First-principles data

[DFT-PBEsol] In2PAs (P-4m2): energy relative to the P3m1 structure = -7.03 meV/atom
[LDA (VWN)] hexagonal CSi (#194) (remark: doubtful: it includes the strain energy of another functional's geometry): energy relative to the P3m1 structure = 490.1 meV/atom
[MS2] hexagonal GeSn (#194) (remark: doubtful: it includes the strain energy of another functional's geometry): energy relative to the P3m1 structure = 77.99 meV/atom
[PET-OMat-S (machine-learned potential)] tetragonal SSeZn2 (#115): energy relative to the P3m1 structure = -4.63 meV/atom
[PW91] orthorhombic LaScO3 (Pnma) (remark: doubtful: it includes the strain energy of another functional's geometry): energy relative to the P3m1 structure = -212.8 meV/atom
[GFN1-xTB (tight binding)] cubic SiSn (#225): energy relative to the P3m1 structure = -141.2 meV/atom
[optB88-vdW] zinc-blende GeC (F-43m): energy relative to the P3m1 structure = -2.34 meV/atom
[PET-OMat-S (machine-learned potential)] Ge2Si (I4/mmm): energy relative to the P3m1 structure = 380.7 meV/atom
[SCAN] rhombohedral CoO2Zn (#166), initialized in the C2/m phase (remark: doubtful: it includes the strain energy of another functional's geometry): energy relative to the P3m1 structure = 75.76 meV/atom
[PET-OMAD-S (machine-learned potential)] rhombohedral AgSn (#166): energy relative to the P3m1 structure = -41.37 meV/atom
[DFT (LDA)] rhombohedral Cd2SeTe (#160) (remark: doubtful: it includes the strain energy of another functional's geometry): energy relative to the P3m1 structure = -3.03 meV/atom
[PET-MAD-S 1.6 (machine-learned potential)] cubic Si2Sn (#225): energy relative to the P3m1 structure = 735.6 meV/atom
[DFT-PBE] hexagonal GeSi (#194) (remark: doubtful: it includes the strain energy of another functional's geometry): energy relative to the P3m1 structure = 325.2 meV/atom
[DFT-PBE] CuPt-ordered As2GaIn (remark: doubtful: differences from other cells or methods may come from unequal k-meshes, smearings or other settings): energy relative to the P3m1 structure = -13.22 meV/atom
[MACE-MPA-0 (machine-learned potential)] hexagonal MgO3Zn2 (#186): energy relative to the P3m1 structure = 1.03 meV/atom
[PBE+D3(BJ)] CuPt-ordered GaInSb2 (remark: doubtful: it includes the strain energy of another functional's geometry): energy relative to the P3m1 structure = -1.97 meV/atom
[DFT (LDA)] 2H-CuGaO2 (remark: doubtful: it includes the strain energy of another functional's geometry): energy relative to the P3m1 structure = -320.5 meV/atom
[PET-OMAD-S (machine-learned potential)] hexagonal CTa (#186), initial space group P63mc, form 1: energy relative to the P3m1 structure = -2.92 meV/atom
[DFT (r2SCAN)] InAlN2 (Pna21) (remark: doubtful: it includes the strain energy of another functional's geometry): energy relative to the P3m1 structure = -120.5 meV/atom
[DFT-PBEsol] rhombohedral Mg3O4Zn (#166) (remark: doubtful: it includes the strain energy of another functional's geometry): energy relative to the P3m1 structure = -73.28 meV/atom